Calculated properties

CdS (space group #186), shear displacement of 1/3[1̄21̄0] across the (101̄0) slip plane, short-spacing cut, adjacent atomic layers separated by 1.20 Å
functional: LDA on r2SCAN geometries
remark: not checked against measurements
unstable stacking fault energy γ_usf with in-plane relaxation also allowed: 1035 mJ/m²

amorphous In₂O₃, O atom (bonded to 3 In; to 4 In without the defect; 1.99 Å from the defect) at an O vacancy (charge +2; the missing O was bonded to 4 In; nearest metals In at 2.0 Å, In at 2.4 Å, In at 2.5 Å, In at 2.7 Å and In at 3.2 Å)
functional: r²SCAN
remark: not checked against measurements; a learned potential made the glass; includes a lasting rearrangement of the glass; without the cell's charged background, about 0.2 eV higher per unit of positive charge; with the core hole its sign may differ
O 1s XPS binding energy shift (initial-state approximation) referenced to the mean of all O sites in the defect-free film: -0.20 eV
initial-state chemical shift of the O 1s XPS binding energy from the same atom's defect-free value: 0.01 eV

SiCl₃F adspecies on the Si termination of TaSi₂(101̄2)
functional: optB88-vdW//rev-vdW-DF2
remark: the same calculation in rev-vdW-DF2 missed its lab check on binding energies
harmonic Gibbs free energy of adsorption at 10 Pa and 200 °C: 0.71 eV
harmonic Gibbs free energy of adsorption at 10 Pa and 300 °C: 0.94 eV
harmonic Gibbs free energy of adsorption at 10 Pa and 400 °C: 1.18 eV

a-InGaZnO₄ (low density, 5.24 g/cc), O atom (bonded to 2 In and 1 Ga; 3.58 Å from the defect) at interstitial H (charge +1; as a hydroxyl; nearest metals In at 2.6 Å, In at 2.6 Å, In at 2.9 Å, Ga at 3.1 Å and In at 3.1 Å)
functional: r²SCAN
remark: such values missed their lab check; a learned potential made the glass
nuclear quadrupole coupling constant C_Q of ¹⁷O: 2.85 MHz
asymmetry parameter of the nuclear quadrupole interaction: 0.32

MoOCl₂(ads) on Si-terminated MoSi₂(112), tetragonal phase
functional: RPBE//rev-vdW-DF2
remark: the same calculation in rev-vdW-DF2 missed its lab check; some starts fell apart, so it may be short-lived
adsorbate binding energy (negative = attractive): -2.58 eV
formation energy relative to Mo(s), HCl(g), H₂O(g) and H₂(g): -2.01 eV

EtNH2 adsorbed on hydroxylated anatase TiO2(001), with 4.7 terminal OH per nm², coverage 0.78 × 10¹⁴ cm⁻², molecular state
functional: r2SCAN+rVV10
remark: the real surface's reconstruction is left out; at best metastable, as a reacted form is lower in r2SCAN+rVV10
length of the shortest adsorbate-to-surface N-Ti bond: 2.25 angstrom
largest C-N bond length change upon adsorption: 0.017 angstrom

aqueous oxidation of the Si-Si bond of Si(OH)-Si under the dimer of a nine-atom cage cut from Si(100) and capped with H (a cluster model of silicon) by H2O2, 3 more waters included explicitly, 1 mol dm⁻³ etchant, oxidation proceeds stepwise
functional: PBE0-D3(BJ)/SMD//B3LYP-D4
remark: this method missed its lab check; the change with temperature is unreliable
log10 k (Eyring, per bond, k in s⁻¹, 80 °C, 1 M etchant): -0.4

wurtzite CoO(0001) with 5.7 bridging OH per nm² (a model of cobalt's native oxide), reaction pyridine → C5H4N* + H* (by C-H scission), 1.40 nm² cell, gas at 10 Pa
functional: transition-state theory on rev-vdW-DF2//r2SCAN+rVV10
remark: this method missed its lab check on sticking probabilities; a lower path may exist; other bonds change too; this method nearly closes the oxide's gap
log10 of the reverse rate constant in s⁻¹ at 250 °C: 7.5

titanium–tantalum neutral-atom pair in isolation, lowest-energy state found, with respect to the isolated atoms
functional: scalar-relativistic Hartree-Fock
remark: not checked against measurements
potential energy of interaction with the atoms 0.7 Å apart: 637.6 eV
potential energy of interaction with the atoms 0.8 Å apart: 371.5 eV
potential energy of interaction with the atoms 0.9 Å apart: 222.4 eV

rutile TiO2 with 1 Sc for Ti and 1 F for O in 16 formula units, lowest arrangement found, stress-free, space group Cm, the ideal rutile cell's axes a ≤ b, single domain at 0 K and fixed strain
functional: r2SCAN+rVV10 with PBEsol's Born charges and ε∞
remark: this method missed its lab check; a very soft mode makes the permittivity uncertain along one axis; functionals disagree on how polar it is; the cell is polar, so this may be a frozen ferroelectric's response; undoped rutile TiO2 comes out much too soft
static relative permittivity ε_r (lowest principal value): 239
intermediate principal static dielectric constant: 540
maximum static dielectric eigenvalue ε_max: 620

RuO(PhEt) adsorbed on Ru(10-11), PhEt: ethylbenzene
functional: rev-vdW-DF2
net adsorbate charge (Bader partitioning of the electron density): -1.15 e
work function shift on adsorption at 1 adsorbate per 1.59 nm²: -0.82 eV
upper end of the adsorbate's harmonic vibrational spectrum: 3044 cm-1

surface dissociation step SiFI₂* + * → SiFI* + I* on Co/Si-terminated CoSi(100)
functional: RPBE//rev-vdW-DF2
forward barrier E_a,fwd, referenced to the adsorbed reactant: 0.23 eV